Computed values

Fe3Co3Si2 (R3m, No. 160), under biaxial strain of -0.5% in the (0001) plane by LDA -> electronic DOS in a window of about ±0.2 eV centered on the Fermi energy 0.816 states/eV per atom, spin polarisation of the electronic states near the Fermi level -36.62 %, largest atomic spin magnetic moment 2.472 μB, strain energy Es 0.902 meV per atom, average in-plane stress (tensile positive) -2.631 GPa
MnFe2Ni9 (Cmmm, No. 65), under biaxial strain of +1.6% in the (001) plane by MEAM (force field) -> volume 11.4 Å^3/atom